[optB88-vdW] Ti2Ru7 (space group No. 69), +1.5% [001] uniaxial strain: DOS near E_F (about ±0.2 eV) = 1.279 states/eV per atom
[HSE06 hybrid DFT] InAg2Sb (space group P21/m): DOS near E_F (about ±0.2 eV) = 0.287 states/eV per atom
[r2SCAN meta-GGA] Pt2AgCu3 (space group No. 123): DOS near E_F (about ±0.2 eV) = 0.448 states/eV per atom, isotropic shear modulus μ (Hill approximation) = 56.27 GPa, Hill-averaged Young's modulus = 152.6 GPa, C11 = 266.6 GPa, C12 = 120.9 GPa, C13 = 160.5 GPa
[DFT (PBEsol)] Sc3CuO (space group No. 63), at p = 4.5 GPa: DOS near E_F (about ±0.2 eV) = 0.848 states/eV per atom